DFT results

harmonic transition-state theory on RPBE//rev-vdW-DF2 run on surface reaction SiH3Br_ads → SiH2Br_ads + H_ads on single-crystal Mo(111) (remark: it probably has a faster way to split) finished: log10 of the forward rate constant in s⁻¹ (200 °C) = 12.8, log10 of the forward rate constant in s⁻¹ (300 °C) = 12.8, log10 of the forward rate constant in s⁻¹ (400 °C) = 12.9, log10 of the backward rate constant in s⁻¹ (300 °C, per site at unit coverages) = 6.6, log10 of the reaction probability per collision from the gas (300 °C) = 0.0
harmonic transition-state theory on r²SCAN+rVV10//rev-vdW-DF2 run on EtCp(ads) → cyclo[C(CHCH3)CHCHCHCH](ads) + H(ads) on Ru(10-11) (remark: the same calculation in rev-vdW-DF2 missed its lab check on barriers) finished: log10 of the forward rate constant in s⁻¹ (200 °C) = 13.0, log10 of the forward rate constant in s⁻¹ (300 °C) = 13.1, log10 of the forward rate constant in s⁻¹ (400 °C) = 13.1, log10 of the backward rate constant in s⁻¹ (300 °C, per site at unit coverages) = 5.9